Computed values

Y4FeGe8 [Pmm2] was studied in r2SCAN+rVV10, where its density of states N(E) averaged over approximately E_F ± 0.4 eV equals 0.411 states/eV per atom, its spin polarization near E_F equals -16.24 % and its largest local magnetic moment (spin contribution) equals 2.144 Bohr magnetons.
Co-site Pd in cobalt distannide [I4/mcm, #140] (1 in 8) was studied in SOGGA11, where its density of states N(E) averaged over approximately E_F ± 0.4 eV equals 0.515 states/eV per atom.